DFT results

m-zirconia, interstitial N atom, net spin 0 μB at charge -1 and 1 μB at charge -2
functional: DD-r2SCAN
remark: a lower electronic state was found; one charge is never the lowest (negative U); one vibration describes it poorly; the carrier changes its orbital on the way; from an extrapolated curve; such barriers missed their lab check, and real ones can be far lower
classical capture barrier from the configuration-coordinate curves (electron capture at charge -1): 0.68 eV
Marcus capture barrier (electron capture at charge -1): 0.33 eV